{"formula": "Nb-doped WS₂ (10^17 cm⁻³) grown at 900 °C with an anion share of 0.7", "xc": "r²SCAN", "remark": "an upper limit", "log10 of the number of compensating elementary charges per cm³": 12}
{"formula": "10^20.05 cm⁻³ Ga-doped germanium grown at a temperature of 900 °C", "xc": "HSE (25% exact exchange in Si, 33% in Ge) defect energies with mass action", "remark": "an upper limit", "log10 of the number of compensating elementary charges per cm³": 12}